Simulation summary

formula & space group & method & result \\
\hline
potassium silver cerium chloride KAgCeCl$_6$ & P$\bar{3}$1c & r²SCAN+rVV10 & electrons per atom (filled shells, K 3p) 6.0; band centre from the valence band top (filled shells, K 3p) -11.96 eV; electrons per atom (filled shells, Ag 4d) 9.9; band centre from the valence band top (filled shells, Ag 4d) -1.59 eV; electrons per atom (filled shells, Ce 5d) 1.9; electrons per atom (filled shells, Ce 4f) 1.0 \\
Yb$_5$Si$_3$O$_{12}$S & P6$_3$/m & r2SCAN & electrons per atom (filled shells, Yb 5d) 1.1; band centre from the Fermi level (filled shells, Yb 5d) -4.64 eV; electrons per atom (filled shells, Yb 4f) 13.3; band centre from the Fermi level (filled shells, Yb 4f) -1.64 eV; electrons per atom (filled shells, Si 3p) 0.9; band centre from the Fermi level (filled shells, Si 3p) -5.91 eV \\
C$_{32}$H$_{26}$N$_2$O$_{12}$ & P$\bar{1}$ & r²SCAN+rVV10 & electrons per atom (filled shells, N 2p) 4.1; band centre from the valence band top (filled shells, N 2p) -5.30 eV \\
Mg-Ag-Zn compound Mg$_6$AgZn & I4/mmm & r2SCAN & electrons per atom (filled shells, Ag 4d) 9.9; band centre from the Fermi level (filled shells, Ag 4d) -5.64 eV; electrons per atom (filled shells, Zn 3d) 10; band centre from the Fermi level (filled shells, Zn 3d) -7.73 eV \\
palladium bismuth phosphide Pd$_7$BiP$_2$ & I4/mmm & r2SCAN & electrons per atom (filled shells, P 3p) 3.5; band centre from the Fermi level (filled shells, P 3p) -5.45 eV \\
C$_3$H$_9$ClN$_4$O$_7$ & P$\bar{1}$ & r²SCAN+rVV10 & electrons per atom (filled shells, N 2p) 2.3; band centre from the valence band top (filled shells, N 2p) -7.36 eV; electrons per atom (filled shells, Cl 3p) 5.7; band centre from the valence band top (filled shells, Cl 3p) -0.15 eV \\
MnTa2F12 & P-1 & r²SCAN+U+rVV10 & electrons per atom (filled shells, Mn 3d) 5.1; band centre from the valence band top (filled shells, Mn 3d) -1.37 eV; electrons per atom (filled shells, Ta 5d) 2.0; band centre from the valence band top (filled shells, Ta 5d) -5.55 eV; electrons per atom (filled shells, F 2p) 5.5; band centre from the valence band top (filled shells, F 2p) -4.13 eV \\
Y2Au4In3 & P-3m1 & r2SCAN & electrons per atom (filled shells, In 5p) 2.3; band centre from the Fermi level (filled shells, In 5p) -3.39 eV \\
Ni-Rh-Zn compound Ni$_2$RhZn & Cmmm & r2SCAN & electrons per atom (filled shells, Ni 3d) 8.9; band centre from the Fermi level (filled shells, Ni 3d) -1.82 eV; electrons per atom (filled shells, Rh 4d) 8.4; band centre from the Fermi level (filled shells, Rh 4d) -2.97 eV; electrons per atom (filled shells, Zn 3d) 10; band centre from the Fermi level (filled shells, Zn 3d) -7.43 eV \\
Zr-Ta-Au compound ZrTaAu & P4/nmm & r2SCAN & electrons per atom (filled shells, Zr 4d) 3.1; band centre from the Fermi level (filled shells, Zr 4d) -2.20 eV; electrons per atom (filled shells, Ta 5d) 4.0; band centre from the Fermi level (filled shells, Ta 5d) -1.62 eV; electrons per atom (filled shells, Au 5d) 9.6; band centre from the Fermi level (filled shells, Au 5d) -5.25 eV \\
CoIrZnGe & F-43m & r2SCAN & electrons per atom (filled shells, Ge 4s) 1.4; band centre from the Fermi level (filled shells, Ge 4s) -10.29 eV; electrons per atom (filled shells, Ge 4p) 3.2; band centre from the Fermi level (filled shells, Ge 4p) -5.11 eV \\
lithium cerium bromide Li$_2$CeBr$_6$ & P$\bar{3}$1c & r²SCAN+rVV10 & electrons per atom (filled shells, Ce 5d) 2.0; electrons per atom (filled shells, Ce 4f) 1.0; band centre from the valence band top (filled shells, Ce 4f) -0.54 eV; electrons per atom (filled shells, Br 4p) 5.4; band centre from the valence band top (filled shells, Br 4p) -1.10 eV \\